| formula | symmetry | method | remark | result | experimental value |
|---|---|---|---|---|---|
| GaNi4Y2Ge3 | P-4m2, tetragonal | DFT (r2SCAN) | - | elastic constant C11 218 GPa; elastic constant C12 65.3 GPa; elastic constant C13 111 GPa; elastic constant C33 195 GPa; elastic constant C44 64.6 GPa; elastic constant C66 41.3 GPa | - |
| KYb(C2O4)2·4H2O | C2/c, monoclinic | r2SCAN+rVV10 | - | volume per atom 11 A^3/atom | - |
| Mg2Pd3Bi2 | R3m | DFT (r2SCAN) | - | mean Bader atomic volume of magnesium 6.5 Å^3; mean Bader atomic volume of palladium 23.6 Å^3; mean Bader atomic volume of bismuth 28.5 Å^3 | - |
| Cu6TlO8I | Fm-3m, cubic | DFT (r2SCAN) | - | number of 6s electrons per thallium atom in filled states 0.8; centroid of the occupied Tl 6s PDOS (E_F = 0) -6.03 eV; number of 6p electrons per thallium atom in filled states 0.7; centroid of the occupied Tl 6p PDOS (E_F = 0) -4.44 eV; number of 3d electrons per copper atom in filled states 9.2; centroid of the occupied Cu 3d PDOS (E_F = 0) -3.10 eV | - |
| Cu2La2O5 | Pbam, orthorhombic | DFT (r2SCAN) | - | ratio of bulk modulus to shear modulus 2.22; longitudinal sound velocity v_L 5.49 km/s; transverse sound velocity 2.91 km/s; average sound velocity 3.25 km/s; Debye temp. 418 K; minimum lattice thermal conductivity κ_min 1.2 W/m-K | - |
| SrGaSn3 | C2/m | DFT (r2SCAN) | - | imaginary dielectric function ε_2 (interband only) at 0.5 eV 88; imaginary dielectric function ε_2 (interband only) at 0.75 eV 66; imaginary dielectric function ε_2 (interband only) at 1 eV 42; imaginary dielectric function ε_2 (interband only) at 1.25 eV 35; imaginary dielectric function ε_2 (interband only) at 1.5 eV 27; imaginary dielectric function ε_2 (interband only) at 2 eV 22 | - |
| AlYSi | P-6m2, hexagonal | DFT (r2SCAN) | - | imaginary dielectric function ε_2 (interband only) at 0.5 eV 60; imaginary dielectric function ε_2 (interband only) at 0.75 eV 56; imaginary dielectric function ε_2 (interband only) at 1 eV 37; imaginary dielectric function ε_2 (interband only) at 1.25 eV 29; imaginary dielectric function ε_2 (interband only) at 1.5 eV 26; imaginary dielectric function ε_2 (interband only) at 2 eV 32 | - |
| Ni3Mg2Si | P63/mmc, hexagonal | DFT (r2SCAN) | - | L* 79; color coordinate a* 2; CIELAB b* 8; chroma in the CIE L*a*b* colour space 9 | - |
| IrPtMgO6 | P-31c, trigonal | DFT (r2SCAN) | - | mean Bader atomic volume of magnesium 5.0 Å^3; mean Bader atomic volume of platinum 12.2 Å^3; mean Bader atomic volume of iridium 10.7 Å^3; mean Bader atomic volume of oxygen 12.0 Å^3 | - |
| Ga7AuCa2 | P4mm, tetragonal | DFT (r2SCAN) | - | L* 82; color coordinate a* 2; CIELAB b* -1; chroma in the CIE L*a*b* colour space 2 | - |
| Co3RhPt12 | P4/mmm | DFT (r2SCAN) | - | absolute local spin moment on Co including SOC 2.29 Bohr magnetons; absolute local spin moment on Rh including SOC 0.70 Bohr magnetons; absolute local spin moment on Pt including SOC 0.30 Bohr magnetons; net spin magnetisation including spin-orbit coupling 10.74 μB per formula unit | - |
| Ba3PN | Pmc21, orthorhombic | r2SCAN+rVV10 | - | energy above the ground-state hull 40 meV per atom; E_coh 3.96 eV atom⁻¹; volumetric mass density 4.92 g cm⁻³ | - |
| C21H15ClO | Cc, monoclinic | r2SCAN+rVV10 | - | volume per atom 10 A^3/atom | - |
| Cu2CoGeSe4 | I-42m | DFT (r2SCAN) | - | Co quadrupolar coupling constant C_Q (absolute value) 32.4 MHz; maximum cobalt nuclear quadrupole resonance (NQR) frequency 6.94 MHz; EFG tensor eigenvalue V_zz for Ge 0.77 ×10²¹ V/m²; Ge-site field-gradient asymmetry parameter 0.06; Ge quadrupolar coupling constant C_Q (absolute value) 3.63 MHz; maximum germanium nuclear quadrupole resonance (NQR) frequency 0.605 MHz | - |
| MgTlPS4 | P21/m, monoclinic | r2SCAN shifted to the HSE06 gap | - | E_onset (direct absorption, α = 1/μm) 3.35 eV; theoretical onset–gap separation (E_onset − E_gap) 0.61 eV; E_onset (direct absorption, α = 10/μm) 3.85 eV; α_dir(589 nm) 0.00 per μm; theoretical maximum power conversion efficiency of a 0.5 μm thick solar cell from direct absorption 2.2 % | - |
| TiPtS4 | P2/m, monoclinic | r2SCAN+rVV10 | - | volume per atom 19 A^3/atom | - |
| NpRb2F6 | P-31m, trigonal | DFT (r2SCAN) | - | m_e* (DOS) 26 m_0; N_c at 300 K 3.3e+21 cm⁻³; energy separation to the next conduction band of the same spin 0.22 eV; ΔE from CBM to opposite-spin CBM 0.23 eV; m_dh* 34 m_0; effective valence band density of states (300 K) 5e+21 cm⁻³ | - |
| SnCa2O4 | Pbam, orthorhombic | GW (G₀W₀@r2SCAN) | - | theoretical E_g^dir 5.20 eV; QP renormalization factor Z_VBM 0.78; CBM quasiparticle weight Z 0.84; theoretical band gap including spin-orbit coupling 5.17 eV; theoretical direct gap E_g,dir with spin-orbit coupling included 5.20 eV | band gap = 5.05 eV |
| Ru5Ta2Si | Pbam, orthorhombic | DFT (r2SCAN) | - | N(E_F) with SOC 0.52 per eV per atom; cohesive energy per atom with spin-orbit coupling (SOC) 6.78 eV atom⁻¹ | - |
| ZrLiCsBr6 | P-31c, trigonal | r2SCAN+rVV10 | - | Zr-site field-gradient asymmetry parameter 0.00; Zr quadrupolar coupling constant C_Q (absolute value) 2.00 MHz; maximum zirconium nuclear quadrupole resonance (NQR) frequency 0.599 MHz; EFG tensor eigenvalue V_zz for Br 13.4 ×10²¹ V/m²; Br-site field-gradient asymmetry parameter 0.23; Br quadrupolar coupling constant C_Q (absolute value) 99.9 MHz | - |
| Ho5FrS8 | C2/m, monoclinic | r2SCAN+rVV10 | - | hole effective mass perpendicular to the bc plane 0.97 m_0; m*_h,b 1.0 m_0; m_h* along c 3.7 m_0 | - |
| Al2Cu4HfSr | P-6m2, hexagonal | DFT (r2SCAN) | - | L* 77; color coordinate a* -4; CIELAB b* 4; chroma in the CIE L*a*b* colour space 6 | - |
| W3V5 | Cmmm, orthorhombic | DFT (r2SCAN) | - | spectral width of the hyperbolic regime 0.00 eV; mean interband ε″ (800–2500 nm) 25 | - |
| ScCo4Ru | F-43m | DFT (r2SCAN) | - | magnetisation μ_0M 1.22 T; spin polarization at E_F -49 % | - |
| Sn2AuBaGe | I4mm, tetragonal | DFT (r2SCAN) | - | average Bader charge of Ba 1.30 e; average Bader charge of Au -1.02 e; average Bader charge of Sn 0.08 e; average Bader charge of Ge -0.44 e | - |
| OsTmB4 | Pbam, orthorhombic | DFT (r2SCAN) | - | real part of the dielectric constant at a wavelength of 633 nm 9.1; imaginary relative permittivity (2nk) at 633 nm 11 | - |
| Ga9Pd3Sr | C2/m, monoclinic | DFT (r2SCAN) | - | formation energy from the elements -0.4 eV atom⁻¹ | - |
| Mo2AlRbO8 | P-3m1, trigonal | DFT (r2SCAN) | - | number of 4p electrons per rubidium atom in filled states 6.0; barycentre of the filled part of the Rb 4p band referenced to the valence band edge E_v -8.06 eV; number of 3p electrons per aluminum atom in filled states 0.6; barycentre of the filled part of the Al 3p band referenced to the valence band edge E_v -4.40 eV; number of 4d electrons per molybdenum atom in filled states 3.4; barycentre of the filled part of the Mo 4d band referenced to the valence band edge E_v -3.68 eV | - |
| Bi2SiO5 | Cmc21 | DFT (r2SCAN) | - | number of 6s electrons per bismuth atom in filled states 1.8; barycentre of the filled part of the Bi 6s band referenced to the valence band edge E_v -7.92 eV; number of 6p electrons per bismuth atom in filled states 1.3; barycentre of the filled part of the Bi 6p band referenced to the valence band edge E_v -3.50 eV; number of 3p electrons per silicon atom in filled states 0.9; barycentre of the filled part of the Si 3p band referenced to the valence band edge E_v -4.91 eV | - |
| TiAgAl | Cmcm | DFT (r2SCAN) | - | formation energy from the elements -0.2 eV atom⁻¹ | - |
| Sn4Pt3ScLa2 | P-4m2, tetragonal | DFT (r2SCAN) | - | volume per atom 24 A^3/atom | - |
| MoZr2B2 | P4/mbm, tetragonal | DFT (r2SCAN) | metallic, and in good metals electrons carry most of the heat | ratio of bulk modulus to shear modulus 1.54; longitudinal sound velocity v_L 7.16 km/s; transverse sound velocity 4.22 km/s; average sound velocity 4.68 km/s; Debye temp. 581 K; minimum lattice thermal conductivity κ_min 1.5 W/m-K | - |